Calculated properties

Crystal; Case; Theory; Remark; Kinetic energy of the HfF along the normal (at 146.69 fs) [eV]; Kinetic energy of the HfF along the normal (at 186.24 fs) [eV]; Kinetic energy of the HfF along the normal (at 226.66 fs) [eV]; Kinetic energy of the HfF along the normal (at 275.3 fs) [eV]; Kinetic energy of the HfF along the normal (at 327.47 fs) [eV]
initially bare monoclinic HfO2(-111), then modified (O replaced by 2 F: 0.8 per nm²); recoil ejection of HfF from the surface, kick along the outward normal to the group HfF as a whole with ligands that it shared with its neighbours, which has 5 Hf-O, 1 Hf-F and 1 F-Hf bonds to the surface and whose Hf lies 1.23 Å below the highest atom, 1.31 nm² cell at 0 K, one trajectory after a recoil of 19.28 eV; r2SCAN molecular dynamics; may be off, as the trajectory didn't conserve energy well; 1.94; 1.62; 1.19; 1.07; 1.05